First-principles data

Formula & Case & Method & Remark & Result \\
\hline
clean (100) surface of germanium with p(2×2) ordering of buckled dimers & Cl atom (bonded to Al, and to Ge of the surface) of intact adsorbed AlMe2Cl, coverage 0.78 per nm² & PBEsol ΔSCF on r2SCAN+rVV10 geometries & its lab check passed, but had no case like this; at best metastable, as a reacted form is lower & core-level Cl 2p3/2 binding energy (from the vacuum level of the adsorbate-free surface, calibrated to one measured line) 203.78 eV \\
gas-phase reaction Pt(CH2CHCH2)2 + SiH3N(CH3)2 → Pt(CH2CHCH2)(N(CH3)2) + SiH3CH2CHCH2 & - & ωB97X-D3(BJ) & - & Pt-N distance (new bond in the first product) 1.90 Å; Pt-N Mayer bond order (new bond in the first product) 1.11; Hirshfeld charge on the Pt in the first product 0.22 e; Si-C distance (new bond in the second product) 1.88 Å; Si-C Mayer bond order (new bond in the second product) 1.03; Hirshfeld charge on the Si in the second product 0.31 e \\